Simulation summary

When interstitial H in Ca5Pd2Pb (I4/mcm) is calculated with r²SCAN, the binding energy of one added H atom is 0.98 eV, the volume that one added H atom takes up is -5.3 Å³ and the change of the cell's net moment with one H atom added is 0.00 μB.

When a H(i) center in Ti-Co-Ga compound TiCoGa5 (P4/mmm) is calculated with BEEF-vdW, the binding energy of one added H atom is -1.00 eV, the volume that one added H atom takes up is 3.6 Å³ and the change of the cell's net moment with one H atom added is 0.00 μB.

When a H(i) center in Pa-Al compound PaAl4 (Imma) is calculated with r²SCAN, the binding energy of one added H atom is 0.05 eV, the volume that one added H atom takes up is 0.7 Å³ and the change of the cell's net moment with one H atom added is 0.00 μB.

When a H(i) center in Lu-Mg-Cu compound LuMgCu4 (F-43m) is calculated with r²SCAN, the binding energy of one added H atom is -0.14 eV, the volume that one added H atom takes up is 3.0 Å³ and the change of the cell's net moment with one H atom added is 0.00 μB.

We ran r²SCAN on a H(i) center in Pr-Sc-Pt compound Pr2ScPt2 (R-3) (remark: 4f moments left out) and found that its binding energy of one added H atom is 0.98 eV, its volume that one added H atom takes up is -1.9 Å³ and its change of the cell's net moment with one H atom added is 0.00 μB.

When a H(i) center in Gd-Al compound GdAl4 (Imma) is calculated with r²SCAN, the binding energy of one added H atom is -0.37 eV, the volume that one added H atom takes up is 3.4 Å³ and the change of the cell's net moment with one H atom added is 0.01 μB.

We ran r²SCAN on a H(i) center in CuAlTe2 (copper aluminum telluride) (Pna2_1) and found that its binding energy of one added H atom is -1.13 eV, its volume that one added H atom takes up is -2.4 Å³ and its change of the cell's net moment with one H atom added is 0.00 μB.

We ran r²SCAN on a H(i) center in PrRhGe3 (praseodymium rhodium germanide) (I4mm) (remark: 4f moments left out) and found that its binding energy of one added H atom is -0.66 eV, its volume that one added H atom takes up is 3.7 Å³ and its change of the cell's net moment with one H atom added is 0.00 μB.

We ran r²SCAN on interstitial H in LuPd (Pnma) and found that its binding energy of one added H atom is 0.19 eV, its volume that one added H atom takes up is 3.1 Å³ and its change of the cell's net moment with one H atom added is 0.00 μB.

When a H(i) center in Y-Ni-Al compound YNiAl4 (Cmcm) is calculated with r²SCAN, the binding energy of one added H atom is -0.23 eV, the volume that one added H atom takes up is 2.2 Å³ and the change of the cell's net moment with one H atom added is 0.00 μB.

When a H(i) center in C14 Laves phase EuMg2 is calculated with r²SCAN, the binding energy of one added H atom is 0.39 eV, the volume that one added H atom takes up is 1.3 Å³ and the change of the cell's net moment with one H atom added is 0.26 μB.

When interstitial H in DyHfGa6 (Fm-3m) is calculated with r²SCAN (remark: 4f moments left out), the binding energy of one added H atom is -0.88 eV, the volume that one added H atom takes up is 5.1 Å³ and the change of the cell's net moment with one H atom added is 0.00 μB.

When interstitial H in Mg3Zr (P-3m1) is calculated with r²SCAN, the binding energy of one added H atom is 0.63 eV, the volume that one added H atom takes up is 4.4 Å³ and the change of the cell's net moment with one H atom added is 0.00 μB.

When a H(i) center in AuCu3-type MgPd3 is calculated with r²SCAN, the binding energy of one added H atom is 0.42 eV, the volume that one added H atom takes up is 2.8 Å³ and the change of the cell's net moment with one H atom added is 0.00 μB.

We ran r²SCAN on interstitial H in TmMgPt (P-62m) (remark: 4f moments left out) and found that its binding energy of one added H atom is 0.27 eV, its volume that one added H atom takes up is 2.9 Å³ and its change of the cell's net moment with one H atom added is 0.00 μB.

We ran r²SCAN on a H(i) center in Ni-Ga compound Ni7Ga8 (Pm-3m) and found that its binding energy of one added H atom is -0.73 eV, its volume that one added H atom takes up is 2.6 Å³ and its change of the cell's net moment with one H atom added is 0.00 μB.